DFT results

compound	system	method	remark	result
half-monolayer (2×1) phase of O in triply coordinated sites on Mo(110)	W atom (bonded to 5 Cl, and to O of the surface) of intact adsorbed WCl5, θ = 0.89 nm⁻²	RPBE ΔSCF on r²SCAN+rVV10 geometries	not checked against measurements; partly dissociated, with a bond stretched by over 18%; at best metastable, as a reacted form is lower; about the mean of a spin-split line; may include a change of magnetic state; less sure for a transition metal in a compound	work-function-corrected W 4f7/2 binding energy shift vs. W with 6 bonded F neighbours in WF₆ vapour (Φ of the adsorbate-free surface added) -7.85 eV
amorphous In-Ga-Zn oxide (In:Ga:Zn = 3:1:1)	Zn atom (neighbours O at 1.89, 1.95 and 1.99 Å; H at 1.76 Å; nearest metal Zn at 2.77 Å; 1.76 Å from the defect) at an O vacancy with one H 3.6 Å away (charge -1; as H on metal; the missing O was bonded to 2 In and 1 Zn; the metals nearest to the vacant site are In at 1.6 Å, In at 2.1 Å, In at 2.2 Å, Zn at 2.6 Å and Zn at 3.1 Å)	LAK ΔSCF on r²SCAN geometries	not checked against measurements; a learned potential made the glass; it may ionize in a larger cell; metals trap two of the electrons, and in HSE06 such forms are almost never as stable as charge +1; without the cell's charged background, about 0.2 eV higher per unit of positive charge	ΔEB(Zn 2p) with respect to the pristine-film Zn average 0.86 eV
the reactant complex of the gas-phase protolysis MoBr4 + N2H4 → Mo(NH2NH)Br3 + HBr	triplet	r²SCAN-D4//ωB97X-D3(BJ)	not checked against measurements	relative enthalpy at 298 K (vs. separated reactants) -110.1 kJ/mol
amorphous In-Ga oxide (In:Ga = 1:2)	Ga atom (neighbours O at 1.79, 1.82 and 1.91 Å; nearest metal Ga at 2.91 Å; 1.79 Å from the defect) with the most spin in its sphere at an O vacancy (charge +1; the missing O was bonded to 3 Ga; nearest metals Ga at 1.6 Å, Ga at 1.8 Å, Ga at 2.1 Å, In at 3.1 Å and Ga at 3.6 Å)	LAK on r²SCAN geometries	not checked against measurements; a learned potential made the glass; it may ionize in a larger cell; the isotropic part lacks core polarization; this form is never the stable one in HSE06	Fermi contact term of the ⁶⁹Ga nucleus 788 MHz; smallest-magnitude principal value of the ⁶⁹Ga hyperfine tensor 741 MHz; intermediate-magnitude principal value of the ⁶⁹Ga hyperfine tensor 743 MHz; principal value of A(⁶⁹Ga) with the largest magnitude 882 MHz
bare monoclinic-phase HfO₂ (1̄11) substrate	Cl atom (in Cl3Ge; bonded to Ge) of reacted GeCl4 (split into Cl3Ge (on Hf and O) and Cl (on Hf)), θ = 0.76 nm⁻²	r²SCAN ΔSCF on r²SCAN+rVV10 geometries	not checked against measurements; other products may be lower	Cl 2p3/2 binding energy minus that of Cl bonded to Ge in gaseous GeCl₄ -0.88 eV; Cl 2p3/2 binding-energy shift excluding final-state relaxation, relative to Cl bound to Ge in gaseous GeCl₄ 0.21 eV; final-state term of ΔBE(Cl 2p3/2) vs. gas-phase GeCl₄ (reference Cl bonded to Ge) -1.09 eV
reaction Ir(cod)(Cp)* → Ir(cyclo[CCHCHCHCH])(cod)* + H* on Ir(111) precovered with 5.6 CO per nm²	1.61 nm² cell, cod: 1,5-cyclooctadiene	rev-vdW-DF2	this method missed its lab check on clean surfaces' barriers; the barrier may be too low, as DFT didn't follow the whole path; any barrier to entering the layer is left out	transition-state level on the energy profile, with the gas-phase reactant as zero -1.13 eV
hydroxylated wurtzite ZnO(0001), with 5.6 bridging OH per nm²	Si atom (in H8NSi3; bonded to 4 H and N) of reacted trisilylamine (split into H8NSi3 (on O and Zn) and H (on Zn)), coverage 0.92 per nm²	PBEsol ΔSCF on r²SCAN+rVV10 geometries	not checked against measurements; the slab has an unscreened polarization field; other products may be lower	shift in Si 2p3/2 binding energy from that of Si bonded to 3 H and N in SiH₃(NSi₂H₆) vapor -3.13 eV
fluorine substituting for oxygen in amorphous indium zinc oxide with In:Zn = 1:2	threefold O site in the pristine host, with Zn at 1.88 Å and In at 2.03 and 2.05 Å	HSE06 (relaxed in HSE06)	a learned potential made the glass; not checked against measurements; one site in one model	Fermi level, counted upwards from the conduction band minimum, at which the ion takes two electrons and parts into a neutral O vacancy and a distant ion (charge +1) 0.36 eV
bare Co(0001) surface	surface Co atom (bonded to 9 Co, and to Cl of the adsorbate; 0.1 Å above the adsorbate-free surface's top heavy atom; one of 4 alike) beside intact adsorbed HfCp2Cl2, θ = 1.19 nm⁻²	r²SCAN ΔSCF on r²SCAN+rVV10 geometries	its lab check passed, but had no case like this; about the mean of a spin-split line	Co 2p3/2 BE shift from the substrate signal -0.13 eV; Co 2p3/2 initial-state shift vs. the substrate line -0.17 eV; Co 2p3/2 XPS shift due to final-state effects, measured from the substrate's own peak 0.04 eV
β-Si3N4(10-10) with 4.5 NH2 and 4.5 NH per nm²	etch step (*N)3Si(NH2) + HCl(g) → (*N)2SiCl(NH2) + *NH (HCl breaking the Si-N back bond), 1.32 nm² cell	r²SCAN+rVV10	this method missed its lab check on barriers; a higher saddle may lie on the way; a proton is already shared or passed in the adsorbed state; the saddle covers only a later part of the step	activation barrier relative to the adsorbed reactants 2.25 eV
one Se atom on suspended 1H-MoS₂ monolayer with a closest-spaced top–bottom pair of S vacancies	translocation transition state	r²SCAN+rVV10	bonds of the sheet break open	guest harmonic frequency ω (highest mode, sheet held rigid) 314 1/cm; 2nd highest harmonic vibrational frequency of the guest (sheet fixed) 313 1/cm; frozen-sheet harmonic wavenumber, 3rd highest guest mode, signed (negative for imaginary) -128 1/cm
clean nickel (111) surface	ordered monolayer of the thiol C12H10S (R-SH → RS* + ½ H2, R = biphenyl-4-yl), 4.81 molecules/nm², 2 per cell	optB88-vdW on rev-vdW-DF2 geometries	not checked against measurements	per-molecule reaction energy ΔEr (from the uncoated surface and gaseous reactant, ΔEr < 0 favorable) -2.45 eV